Task: estimate the DFT (PBEsol) result for CuAu3Mg2 in Cmmm.
Answer: K0 111 GPa

Q: What does DFT (PBEsol) give for HgZnMg2Si4As8 in Pm?
A: The K0 is 59 GPa.

Q: What does SevenNet-l3i5 (machine-learned potential) give for NiFe3Co4 in P-6m2?
A: The K0 is 183 GPa.

Q: What does PET-OMAD-S+D3(BJ) (machine-learned potential) give for Rb5KBr6 in Cm?
A: The K0 is 17 GPa.

Q: What does PET-OMat-S (machine-learned potential) give for Ru4OsCrV6 in Immm?
A: The K0 is 242 GPa.

Task: estimate the DFT (PBEsol) result for PdPt8 in I4/mmm.
Answer: K0 280 GPa

Task: estimate the MACE-MPA-0 (machine-learned potential) result for Ti5Nb3C8 in R3m.
Answer: K0 287 GPa

Task: estimate the DFT (r2SCAN) result for BeMgSi2P4 in I-4.
Answer: K0 89 GPa